C26H24CoN2O12 (No. 2) was studied in r2SCAN+rVV10, where its elastic stiffness C44 equals 20.3 GPa, its elastic stiffness C55 equals 4.4 GPa, its elastic stiffness C66 equals 4.7 GPa, its elastic stiffness C14 equals 0.6 GPa, its elastic stiffness C15 equals -2.3 GPa and its elastic stiffness C16 equals -0.6 GPa.
MgRhTeO6 (No. 163) was studied in r²SCAN, where its elastic stiffness C11 equals 295 GPa, its elastic stiffness C12 equals 141 GPa, its elastic stiffness C13 equals 74.2 GPa, its elastic stiffness C33 equals 154 GPa, its elastic stiffness C44 equals 61.9 GPa and its elastic stiffness C15 equals -7.5 GPa.
Ca2Ag3Sn2 (No. 12) was studied in r²SCAN, where its elastic stiffness C11 equals 81.8 GPa, its elastic stiffness C12 equals 39.3 GPa, its elastic stiffness C13 equals 39.2 GPa, its elastic stiffness C22 equals 97.2 GPa, its elastic stiffness C23 equals 39.5 GPa and its elastic stiffness C33 equals 94.0 GPa.
Within r²SCAN, La2CuPtO6 (No. 12) is found to have an elastic stiffness C46 of -20.5 GPa.
Within r2SCAN+rVV10, BaSiS3 (C2/c) is found to have an elastic stiffness C44 of 20.9 GPa, an elastic stiffness C55 of 20.7 GPa, an elastic stiffness C66 of 12.9 GPa, an elastic stiffness C15 of -1.5 GPa, an elastic stiffness C25 of -1.6 GPa and an elastic stiffness C35 of 0.3 GPa.
Within r²SCAN, ZrTi5C3 (No. 12) is found to have an elastic stiffness C46 of 6.0 GPa.
Within r2SCAN+rVV10, GaSiTe3 (No. 12) (remark: elastically unstable) is found to have an elastic stiffness C11 of 28.4 GPa, an elastic stiffness C12 of 7.3 GPa, an elastic stiffness C13 of 8.7 GPa, an elastic stiffness C22 of 105 GPa, an elastic stiffness C23 of 11.3 GPa and an elastic stiffness C33 of 24.6 GPa.
Within r²SCAN, NaVS2 (No. 160) is found to have an elastic stiffness C11 of 119 GPa, an elastic stiffness C12 of 36.5 GPa, an elastic stiffness C13 of 29.9 GPa, an elastic stiffness C33 of 120 GPa, an elastic stiffness C44 of 22.8 GPa and an elastic stiffness C14 of -3.2 GPa.